Simulation summary

## Al5Ir4Rh (P4/mmm)
rMS-RPBEl results
electronic DOS in a window of about ±0.2 eV centered on the Fermi energy: 0.230 states/eV per atom

## WNiSi, (001) film, about 10 Å thick (on the ordered crystal's own axes)
HSEsol results
electronic DOS in a window of about ±0.2 eV centered on the Fermi energy: 0.413 states/eV per atom

## Sr2PdAg (P4/mmm), (110) surface, 5.3 Å film
MVS results
remark: doubtful
electronic DOS in a window of about ±0.2 eV centered on the Fermi energy: 0.484 states/eV per atom

## AuPdSb2, (10-10)-cut slab, about 15 Å thick, with Sn for the outermost Sb
r²SCAN results
electronic DOS in a window of about ±0.2 eV centered on the Fermi energy: 0.399 states/eV per atom

## Au3Nb2 (I4/mmm)
HSEsol results
electronic DOS in a window of about ±0.2 eV centered on the Fermi energy: 0.543 states/eV per atom

## (100)-oriented AlIrMo surface (Imma), 13.7 Å film
HSE results
electronic DOS in a window of about ±0.2 eV centered on the Fermi energy: 0.456 states/eV per atom

## (110)-oriented AgCu3Ru2 surface (Amm2), 4.4 Å film
DFT-LDA results
electronic DOS in a window of about ±0.2 eV centered on the Fermi energy: 0.752 states/eV per atom

## (100)-oriented Ir2MgNb2 surface (P4/mbm), 7.6 Å film
r2SCAN+SOC results
electronic DOS in a window of about ±0.2 eV centered on the Fermi energy: 0.994 states/eV per atom

## SeSn2Te2 (R-3m), two-dimensional (2D) nanosheet, 1 layer
v2-sregTM results
remark: doubtful: the k-mesh, or the interpolation on it, may be too coarse
electronic DOS in a window of about ±0.2 eV centered on the Fermi energy: 0.456 states/eV per atom

## Ga2In3Sn2 (C2/m)
GGA-PBEsol results
remark: doubtful
electronic DOS in a window of about ±0.2 eV centered on the Fermi energy: 0.428 states/eV per atom

## (10-10)-oriented CO2Zr6 surface (P-31m), 4.9 Å film
r2SCAN+rVV10 results
electronic DOS in a window of about ±0.2 eV centered on the Fermi energy: 0.852 states/eV per atom

## Au4Cu (I4/mmm), (101) surface, 5.7 Å film
r²SCAN results
electronic DOS in a window of about ±0.2 eV centered on the Fermi energy: 0.277 states/eV per atom